First-principles data

r2SCAN+U+rVV10 run on V2OF8 in P-1 finished: calculated density = 3.31 g cm⁻³, decomposition energy ΔE_d (compound minus competing phases) = -8 meV atom⁻¹
r²SCAN run on TlV3O8 in P21/m finished: calculated density = 4.92 g cm⁻³, decomposition energy ΔE_d (compound minus competing phases) = -4 meV atom⁻¹, cohesive energy E_c = 5.57 eV atom⁻¹
r2SCAN+rVV10 run on Bi2Mn4O17 in P-1 finished: calculated density = 4.54 g cm⁻³, decomposition energy ΔE_d (compound minus competing phases) = 249 meV atom⁻¹, cohesive energy E_c = 4.08 eV atom⁻¹
r²SCAN run on Ru₄ZnSi₃ in P4/mmm finished: calculated density = 9.20 g cm⁻³, decomposition energy ΔE_d (compound minus competing phases) = 7 meV atom⁻¹, cohesive energy E_c = 5.63 eV atom⁻¹, DOS at E_F = 0.44 per eV per atom
r²SCAN run on La₄PdCu₂Si₃HCl in R3m finished: calculated density = 5.91 g cm⁻³, decomposition energy ΔE_d (compound minus competing phases) = 16 meV atom⁻¹, cohesive energy E_c = 4.75 eV atom⁻¹, DOS at E_F = 0.22 per eV per atom
vdW-DF3-opt2 run on Ga₃Mo₂S₇ in P6̄ finished: calculated density = 4.21 g cm⁻³, decomposition energy ΔE_d (compound minus competing phases) = 13 meV atom⁻¹
r2SCAN+U run on LiMg₄AlV₄O₁₀ in P2₁/m finished: calculated density = 4.37 g cm⁻³, decomposition energy ΔE_d (compound minus competing phases) = 31 meV atom⁻¹
r²SCAN run on M-Nb₂O₅ finished: calculated density = 4.44 g cm⁻³, decomposition energy ΔE_d (compound minus competing phases) = 16 meV atom⁻¹, cohesive energy E_c = 6.74 eV atom⁻¹; vs measured: density 4.4 g/cm³ (M, X-ray density); Nb2O5 (phase not stated): cohesive energy 6.85 eV per atom (atomization enthalpy at 298 K, from measured heats, thermochemical cycle)
r2SCAN+U run on BaHg₂F₆ in I4/mmm finished: calculated density = 7.57 g cm⁻³, decomposition energy ΔE_d (compound minus competing phases) = 45 meV atom⁻¹
r²SCAN run on Ti₇N₉ in C2/m finished: calculated density = 4.58 g cm⁻³, decomposition energy ΔE_d (compound minus competing phases) = 53 meV atom⁻¹, cohesive energy E_c = 6.43 eV atom⁻¹, DOS at E_F = 0.14 per eV per atom
r²SCAN run on NbCo4Sb2Te2 in P42/m finished: calculated density = 7.75 g cm⁻³, decomposition energy ΔE_d (compound minus competing phases) = 173 meV atom⁻¹, cohesive energy E_c = 3.96 eV atom⁻¹, DOS at E_F = 0.45 per eV per atom
r²SCAN run on Mg2Ti5N4 in P-3m1 finished: calculated density = 4.22 g cm⁻³, decomposition energy ΔE_d (compound minus competing phases) = 54 meV atom⁻¹, cohesive energy E_c = 5.61 eV atom⁻¹, DOS at E_F = 0.55 per eV per atom
r²SCAN run on K₂BeF₄ in Pnma finished: calculated density = 2.70 g cm⁻³, decomposition energy ΔE_d (compound minus competing phases) = -32 meV atom⁻¹, cohesive energy E_c = 4.61 eV atom⁻¹
r2SCAN+U run on Fe2(SeO3)2(SeO4) in C2/c finished: calculated density = 3.89 g cm⁻³, decomposition energy ΔE_d (compound minus competing phases) = 8 meV atom⁻¹
r2SCAN+U run on Sc₁₀V₄O₂₅ in I4̄ finished: calculated density = 4.07 g cm⁻³, decomposition energy ΔE_d (compound minus competing phases) = 69 meV atom⁻¹
r²SCAN run on Ni4Al5O in P-4m2 finished: calculated density = 5.37 g cm⁻³, decomposition energy ΔE_d (compound minus competing phases) = 122 meV atom⁻¹, cohesive energy E_c = 4.93 eV atom⁻¹, DOS at E_F = 0.34 per eV per atom
r2SCAN+rVV10 run on Sr24AgSi7O8 in Pm finished: calculated density = 4.13 g cm⁻³, decomposition energy ΔE_d (compound minus competing phases) = 16 meV atom⁻¹, cohesive energy E_c = 4.15 eV atom⁻¹
r²SCAN run on CoFe₃N₄ in P4̄3m finished: calculated density = 5.52 g cm⁻³, decomposition energy ΔE_d (compound minus competing phases) = 80 meV atom⁻¹, cohesive energy E_c = 4.79 eV atom⁻¹, DOS at E_F = 0.23 per eV per atom
r2SCAN+U+rVV10 run on Cs2Cu3O4 in C2/m finished: calculated density = 5.27 g cm⁻³, decomposition energy ΔE_d (compound minus competing phases) = 44 meV atom⁻¹, DOS at E_F = 0.11 per eV per atom
GGA-PBEsol run on Sc₂CF in I4₁/amd finished: calculated density = 4.04 g cm⁻³, decomposition energy ΔE_d (compound minus competing phases) = 67 meV atom⁻¹, DOS at E_F = 0.34 per eV per atom
r²SCAN run on Cu₄Zn in Immm, without spin polarization finished: calculated density = 8.96 g cm⁻³, DOS at E_F = 0.277 per eV per atom
r²SCAN run on Nb₆O in Pmma finished: calculated density = 8.39 g cm⁻³, decomposition energy ΔE_d (compound minus competing phases) = 37 meV atom⁻¹, cohesive energy E_c = 6.52 eV atom⁻¹, DOS at E_F = 0.87 per eV per atom
r2SCAN+rVV10 run on Hg6SiAs2Te2F6 in P3m1 finished: calculated density = 6.96 g cm⁻³, decomposition energy ΔE_d (compound minus competing phases) = -7 meV atom⁻¹, cohesive energy E_c = 2.94 eV atom⁻¹
r²SCAN run on Ti₈Mn₂Fe₃Ir₃Pb₂ in I4/mmm finished: calculated density = 9.25 g cm⁻³, decomposition energy ΔE_d (compound minus competing phases) = 77 meV atom⁻¹, cohesive energy E_c = 5.14 eV atom⁻¹, DOS at E_F = 0.58 per eV per atom
r2SCAN+rVV10 run on CuGaTeSe in I2₁2₁2₁ finished: calculated density = 5.84 g cm⁻³, decomposition energy ΔE_d (compound minus competing phases) = 16 meV atom⁻¹, cohesive energy E_c = 3.50 eV atom⁻¹
r²SCAN run on fresnoite-type Rb₂V₃O₈ finished: calculated density = 3.39 g cm⁻³, decomposition energy ΔE_d (compound minus competing phases) = -21 meV atom⁻¹, cohesive energy E_c = 5.53 eV atom⁻¹
r2SCAN+U run on Sm₉Fe₈Ge₁₂O₄₈ in P1 finished: calculated density = 5.91 g cm⁻³, decomposition energy ΔE_d (compound minus competing phases) = 23 meV atom⁻¹
r²SCAN run on ScZr₂As in P4₂/n finished: calculated density = 6.02 g cm⁻³, decomposition energy ΔE_d (compound minus competing phases) = -14 meV atom⁻¹, cohesive energy E_c = 5.42 eV atom⁻¹, DOS at E_F = 0.62 per eV per atom
r2SCAN+U run on Y₂WMoO₆ in P2₁/c finished: calculated density = 7.43 g cm⁻³, decomposition energy ΔE_d (compound minus competing phases) = 119 meV atom⁻¹
r²SCAN run on In17RuWMo2O36 in P1 finished: calculated density = 7.17 g cm⁻³, cohesive energy E_c = 4.79 eV atom⁻¹
r2SCAN+rVV10 run on Ti4C2Bi3 in Immm finished: calculated density = 7.81 g cm⁻³, decomposition energy ΔE_d (compound minus competing phases) = 95 meV atom⁻¹, cohesive energy E_c = 5.25 eV atom⁻¹, DOS at E_F = 0.49 per eV per atom
r2SCAN+rVV10 run on YGaTe in P3̄m1 finished: calculated density = 5.56 g cm⁻³, decomposition energy ΔE_d (compound minus competing phases) = 197 meV atom⁻¹, cohesive energy E_c = 4.30 eV atom⁻¹, DOS at E_F = 0.24 per eV per atom